Calculated properties

Task: estimate the r²SCAN result for CaSiO2 (P21/m).
Answer: formation energy -2.8 eV atom⁻¹

Task: estimate the r2SCAN+U result for monoclinic Ni2Ba3O5 (#5).
Answer: formation energy -2.1 eV atom⁻¹

Q: What does r2SCAN+rVV10 give for triclinic Cu2NiGeP4 (#1)?
A: The formation energy is -0.2 eV atom⁻¹.

Q: What does r²SCAN give for tetragonal Mg5SiSb2 (#119)?
A: The formation energy is -0.4 eV atom⁻¹.

Q: What does HSEsol give for BaPdO2 (Pnma)?
A: The formation energy is -1.8 eV atom⁻¹.

Q: What does r2SCAN+rVV10 give for triclinic MoGe3P5 (#2)?
A: The formation energy is -0.1 eV atom⁻¹.

Q: What does r2SCAN+rVV10 give for chalcopyrite SnMnAs2?
A: The formation energy is -0.2 eV atom⁻¹.

Q: What does r²SCAN give for orthorhombic WMnMg2N4 (#51)?
A: The formation energy is -0.8 eV atom⁻¹.

Q: What does r2SCAN+rVV10 give for monoclinic Nb2SeO6 (#4)?
A: The formation energy is -2.4 eV atom⁻¹.

When V3O5 (P2/c) is measured, the formation enthalpy is -2.52 eV/atom (298 K).
Task: estimate the r2SCAN+U result for monoclinic V3O5 (#14).
Answer: formation energy -2.5 eV atom⁻¹

Q: What does r²SCAN give for GaRuO4 (P21/c)?
A: The formation energy is -1.5 eV atom⁻¹.

Q: What does r2SCAN+rVV10 give for rhombohedral CrKTe2 (#166)?
A: The formation energy is -0.8 eV atom⁻¹.

Task: estimate the r²SCAN result for Fe3Co3Rh2 (Cm).
Answer: formation energy -0.1 eV atom⁻¹

Q: What does r²SCAN give for tetragonal Ga4ZnFe2 (#139)?
A: The formation energy is 0.0 eV atom⁻¹.

Q: What does r2SCAN+rVV10 give for orthorhombic TiBaS3 (#33)?
A: The formation energy is -1.9 eV atom⁻¹.

Q: What does r2SCAN+U give for IrVO3 (P21)?
A: The formation energy is -1.7 eV atom⁻¹.

Task: estimate the r²SCAN result for orthorhombic Ni2TcB2 (#58).
Answer: formation energy -0.3 eV atom⁻¹

Q: What does r2SCAN+rVV10 give for rhombohedral AuGeP (#160)?
A: The formation energy is -0.1 eV atom⁻¹.

Q: What does r²SCAN give for rhombohedral U7N12 (#148)?
A: The formation energy is -1.7 eV atom⁻¹.

Q: What does r2SCAN+rVV10 give for tetragonal Pd3Ru2Sb5 (#139)?
A: The formation energy is -0.1 eV atom⁻¹.

Q: What does r2SCAN+rVV10 give for triclinic BiY3O6 (#1)?
A: The formation energy is -3.3 eV atom⁻¹.

Q: What does r²SCAN give for orthorhombic ZnGeSiO5 (#54)?
A: The formation energy is -2.1 eV atom⁻¹.

Task: estimate the r²SCAN result for tetragonal GaBe2CuSe4 (#82).
Answer: formation energy -0.7 eV atom⁻¹

Q: What does r²SCAN give for orthorhombic TiPt2Ge (#59)?
A: The formation energy is -0.8 eV atom⁻¹.

Task: estimate the r²SCAN result for GeNbO (Cmcm).
Answer: formation energy -1.2 eV atom⁻¹

Q: What does r2SCAN+rVV10 give for cubic SnSr3N (#221)?
A: The formation energy is -0.8 eV atom⁻¹.

Q: What does r²SCAN give for orthorhombic FeCr2P3 (#62)?
A: The formation energy is -0.5 eV atom⁻¹.

Task: estimate the r²SCAN result for Ga5C4 (P-1).
Answer: formation energy 0.0 eV atom⁻¹

Q: What does r²SCAN give for orthorhombic CoRbO2 (#33)?
A: The formation energy is -1.4 eV atom⁻¹.

Task: estimate the r²SCAN result for orthorhombic Pd2Ca2O5 (#26).
Answer: formation energy -1.7 eV atom⁻¹

Q: What does r²SCAN give for orthorhombic NbSrO2 (#71)?
A: The formation energy is -2.5 eV atom⁻¹.

Task: estimate the r²SCAN result for Co4PdS5 (P42/mmc).
Answer: formation energy -0.5 eV atom⁻¹